Computed values

crystal & symmetry & system & method & volume [Å³ per atom] \\
\hline
Li₂SrSe₂ & P3̄m1 & - & DFT-HSE06 & 23 \\
Ag₂Cu₃ & C2/m & - & r2SCAN+rVV10 & 14 \\
Be₂Si₂PSb₃ & C2 & - & WC & 22 \\
PdPt₅Ag₂ & Immm & under uniaxial strain of +1.6% in the [001] direction & PET-OMat-S (machine-learned potential) & 16 \\